Computed values

At the r2SCAN+rVV10 level, Hf₃CoGe₂ in Pnma shows a DOS within ~0.4 eV of E_F of 0.570 states/eV per atom.

According to LDA, ordered Ta₀.₇₅Nb₀.₂₅Ir₂ in P1 has a DOS within ~0.4 eV of E_F of 0.654 states/eV per atom.

According to TASK, TaW₃S₂Se₆ in Pm has a DOS within ~0.4 eV of E_F of 0.216 states/eV per atom.

According to PBEsol, a neutral native aluminum interstitial (Alᵢ) in LaMn₂Al₂C in P4/mmm (24 atoms/cell) has a DOS within ~0.4 eV of E_F of 0.545 states/eV per atom, a spin polarization near the Fermi level of -7.64 %, a total magnetization of the cell of 5.406 μB and a largest local magnetic moment (spin contribution) of 1.239 μB.

At the PBEsol level, VPdNi₄ in F4̄3m shows a DOS within ~0.4 eV of E_F of 1.022 states/eV per atom.

At the HSE06 level, a neutral Ge vacancy in HfCoGe in P4/nmm (24-atom cell) shows a DOS within ~0.4 eV of E_F of 0.410 states/eV per atom.

According to TM, a tungsten substitutional on hafnium (W_Hf) (site 4 of 5) in Hf₇TiC₂N₂ in Pmm2 (1-in-21 replacement) has a DOS within ~0.4 eV of E_F of 0.462 states/eV per atom.

According to optPBE-vdW, SrIrCoO₆ in P312 has a DOS within ~0.4 eV of E_F of 0.693 states/eV per atom.

According to HSE06+D3(BJ), a neutral Te vacancy (site 1 of 3) in Sb3AsTe3 in C2/m (42-atom cell) has a DOS within ~0.4 eV of E_F of 0.160 states/eV per atom.

According to optB88-vdW, a neutral S-on-Se antisite in Lu4Se3S in Pm-3m (32-atom cell) has a DOS within ~0.4 eV of E_F of 0.467 states/eV per atom.

According to SG4, Zr₂PtPdAl₂ in Amm2 has a DOS within ~0.4 eV of E_F of 0.625 states/eV per atom.

According to PBEsol, an iron substitutional on cobalt (Fe_Co) in TiCo₂P₂ in P3̄m1 (25% Fe-doped) has a DOS within ~0.4 eV of E_F of 0.784 states/eV per atom.

At the HSE06 level, Hf₂RuSi₂ in C2/m shows a DOS within ~0.4 eV of E_F of 0.312 states/eV per atom.

At the r²SCAN level, a neutral missing gallium atom (v_Ga) in Mg₃Ni₂Ga in Fd3̄m (24 atoms/cell) shows a DOS within ~0.4 eV of E_F of 0.527 states/eV per atom.

According to r²SCAN, Hf₂GaC in Cmcm has a DOS within ~0.4 eV of E_F of 0.289 states/eV per atom.

At the r²SCAN level, WPt₆Ag in P4/mmm shows a DOS within ~0.4 eV of E_F of 0.650 states/eV per atom.

At the r2SCAN+D4+SOC level, a neutral missing gallium atom (v_Ga) (site 1 of 4) in ordered Ga₀.₇Al₀.₃ in P1̄ (30 atoms/cell) shows a DOS within ~0.4 eV of E_F of 0.376 states/eV per atom.

According to HSE06, a neutral copper antisite on the molybdenum site (Cu_Mo) (next to 9 Al and 3 Cu) in Mo₂CuAl₉ in P312 (36 atoms/cell) has a DOS within ~0.4 eV of E_F of 0.242 states/eV per atom.

According to r²SCAN, an oxygen substitutional on fluorine (O_F) in MgVF₆ in R3̄ (1-in-24 replacement) (remark: doubtful: the cells may differ in a second way, such as a distortion that only some of them made, so their differences needn't come from the stated change) has a DOS within ~0.4 eV of E_F of 0.120 states/eV per atom.

At the HSE06 level, a hafnium substitutional on strontium (Hf_Sr) (11-fold site) in Sr₆PtBi₂ in P6̄2m (1-in-18 replacement) shows a DOS within ~0.4 eV of E_F of 0.446 states/eV per atom.

At the WC level, a neutral scandium antisite on the nickel site (Sc_Ni) in Sc₂NiZn₃ in R3̄m (24 atoms/cell) shows a DOS within ~0.4 eV of E_F of 0.825 states/eV per atom.

At the r2SCAN+SOC level, enargite-type Cu₃SbS₄ shows a DOS within ~0.4 eV of E_F of 0.206 states/eV per atom.

According to HSE06, a zirconium substitutional on calcium (Zr_Ca) (site 1 of 3) in ordered Sr₀.₂₅Ca₀.₇₅Mg in P4/mmm (16.7% Zr-doped) has a DOS within ~0.4 eV of E_F of 0.655 states/eV per atom.

At the MS1 level, an iron substitutional on iridium (Fe_Ir) in Sr₂IrCoSi₂ in P4̄m2 (1-in-4 replacement) shows a DOS within ~0.4 eV of E_F of 0.532 states/eV per atom.

According to AM05, a manganese substitutional on rhodium (Mn_Rh) in HfRhNi₄ in F4̄3m (1-in-4 replacement) has a DOS within ~0.4 eV of E_F of 1.156 states/eV per atom, a spin polarization near the Fermi level of -17.41 %, a total magnetization of the cell of 7.728 μB and a largest local magnetic moment (spin contribution) of 3.631 μB.

According to r²SCAN, a neutral hydrogen interstitial defect (Hᵢ) in Nb₁₀Ga₃Sn₃ in P1 (32 atoms/cell) has a DOS within ~0.4 eV of E_F of 0.566 states/eV per atom.

At the PBEsol level, a lead substitutional on gallium (Pb_Ga) (next to 3 As and 1 Sb) in InGa₄As₃Sb₂ in R3m (1-in-12 replacement) (remark: doubtful: it relaxed to a cell whose proportions differ from the given one's by over 8%) shows a DOS within ~0.4 eV of E_F of 0.106 states/eV per atom.

At the HISS level, a neutral missing sulfur atom (v_S) (next to 5 Cd and 1 Sn) in Cd₃SnS₄ in P4/mmm (32 atoms/cell) shows a DOS within ~0.4 eV of E_F of 0.088 states/eV per atom.

At the HSE12 level, a palladium substitutional on gold (Pd_Au) in Au₂Cu₁₃ in P1̄ (1-in-4 replacement) shows a DOS within ~0.4 eV of E_F of 0.219 states/eV per atom.

According to PBEsol, a bismuth substitutional on arsenic (Bi_As) (3-fold site) in Ca₃Cu₂Mn₂As₄ in P3̄m1 (1-in-12 replacement) has a DOS within ~0.4 eV of E_F of 0.318 states/eV per atom, a total magnetization of the cell of 0.060 μB and a largest local magnetic moment (spin contribution) of 3.476 μB.

At the r2SCAN+rVV10 level, Al substituting for V in V2GaC in P63/mmc (1 in 16) shows a DOS within ~0.4 eV of E_F of 0.523 states/eV per atom.

At the vdW-DF-cx level, Al substituting for Mg in MgIrP in Pnma (1 in 8) shows a DOS within ~0.4 eV of E_F of 0.331 states/eV per atom.